Computed values

As1 Se1 Y1 (space group Pnma, orthorhombic) by DFT (r2SCAN) → nearest neighbours (As–As) 2.56 Å, nearest neighbours (Y–Se) 2.89 Å
Bi2 Ni1 (space group C2/m, monoclinic) by r2SCAN+rVV10 → nearest neighbours (Ni–Ni) 2.61 Å, nearest neighbours (Ni–Bi) 2.71 Å
Ag2 F4 Pd1 (space group I4/mmm, tetragonal) by DFT (r2SCAN) → nearest neighbours (Pd–F) 1.97 Å, nearest neighbours (Ag–F) 2.58 Å
Cr1 Ga1 O8 Pt2 (space group Cmmm, orthorhombic) by DFT (r2SCAN) → nearest neighbours (Cr–O) 1.91 Å, nearest neighbours (Ga–O) 1.95 Å, nearest neighbours (Pt–O) 1.97 Å
AgCrSe2 (space group R3m) by DFT (r2SCAN) → nearest neighbours (Cr–Se) 2.55 Å, nearest neighbours (Ag–Se) 2.88 Å
B1 O5 P1 Pb1 (space group P3121, trigonal) by DFT (r2SCAN) → nearest neighbours (B–O) 1.44 Å, nearest neighbours (P–O) 1.51 Å, nearest neighbours (Pb–O) 2.53 Å
Sb1 Te2 Tl1 (space group R-3m, rhombohedral) by r2SCAN+rVV10 → nearest neighbours (Sb–Te) 3.09 Å, nearest neighbours (Tl–Te) 3.36 Å
CuFeP2O7 (space group P1) by r2SCAN+U → nearest neighbours (P–O) 1.50 Å, nearest neighbours (Cu–O) 1.97 Å, nearest neighbours (Fe–O) 1.97 Å
Ge1 Mg1 N2 (space group I-42d, tetragonal) by DFT (r2SCAN) → nearest neighbours (Ge–N) 1.87 Å, nearest neighbours (Mg–N) 2.08 Å
Sc2 Se3 (space group R-3, rhombohedral) by DFT (r2SCAN) → nearest neighbours (Sc–Se) 2.67 Å
Ag2 Ni1 S4 V1 (space group P-42m, tetragonal) by DFT (r2SCAN) → nearest neighbours (Ni–S) 2.21 Å, nearest neighbours (V–S) 2.22 Å, nearest neighbours (Ag–S) 2.52 Å
Ga2 Sr1 Te4 (space group Cccm, orthorhombic) by r2SCAN+rVV10 → nearest neighbours (Ga–Te) 2.62 Å, nearest neighbours (Sr–Te) 3.45 Å